First-principles data

optB86b-vdW predicts that Tl2Ti in R-3m, rhombohedral has a V/N of 22.7 Å³/atom. r²SCAN+rVV10 predicts that Bi2Sn3Be7 in P-3m1, trigonal (NM calculation) has a V/N of 19.3 Å³/atom.